r²SCAN+rVV10 run on Mo(110), with half a layer of O in threefold hollows (2×1), band of the in-plane vibration of H bonded to three Mo (mixed with the up-and-down vibration of H bonded to three Mo; the higher in wavenumber of 2 such; one mode per cell) at the reacting site after the step NH3 → NH2* + H* (NH3 dissociates at a bond to H), 1.1 nm² cell (remark: the product may have lower forms) finished: fraction of the band's vibrational character from the assigned motion = 62 %
r²SCAN+rVV10 run on hydroxylated bixbyite In2O3(111), with 3.4 bridging OH per nm², band of the rock of CH3 bonded to Si (mixed with the antisymmetric Si-C stretch of CH3 bonded to Si; the 3rd highest in wavenumber of 3 such; 2 modes per cell) at the reacting site after the step O-H* + SiMe3(NMe2) → O-SiMe3* + HNMe2, 1.8 nm² cell (remark: noisy force constants; the product may have lower forms) finished: fraction of the band's vibrational character from the assigned motion = 70 %
r²SCAN+rVV10 run on (0001) surface of β-Si₃N₄ bearing 6.0 NH₂ and 6.0 NH per square nanometer, band of the twist of CH2 bonded to two C (mixed with the twist of CH2 bonded to C and Si; one mode per cell) at the reacting site after the step N-H* + Si(nPr)(OMe)3 → N-Si(nPr)(OMe)2* + MeOH, supercell cross-section 1.5 nm² (remark: the product may have lower forms) finished: fraction of the band's vibrational character from the assigned motion = 66 %
r²SCAN+rVV10 run on α-cristobalite SiO2(101) with 4.9 single silanols per nm², band of the symmetric Si-O stretch of O bonded to two Si (mixed with the Si-C stretch of CH2 bonded to C and Si; skeletal bend at Si bonded to C and three O; one mode per cell) at the reacting site after the step O-H* + Si(nPr)(OMe)3 → O-Si(nPr)(OMe)2* + MeOH, 1.6 nm² cell (remark: the product may have lower forms; less sure, as it couples to atoms that were held) finished: fraction of the band's vibrational character from the assigned motion = 33 %